| Compound | Symmetry | System | Theory | Result |
|---|---|---|---|---|
| AlAgCo | P3m1, trigonal | (112̄0) facet, 7.0 Å slab | DFT-PBE | surface energy 1.12 J/m² |
| ordered W₀.₅Mo₀.₅N | Pmc2₁, orthorhombic | neutral v_Mo, 32-site supercell, all Δμ = 0 relative to the elemental phases | DFT-r2SCAN | formation energy 0.41 eV |